{"compound": "Pd3AsSe", "space_group": "C2/m", "system": "(001) surface plane, thickness t = 19.2 Å", "method": "HSE06", "remark": "doubtful: it includes the strain energy of another functional's geometry", "surface formation energy [J m-2]": 0.46}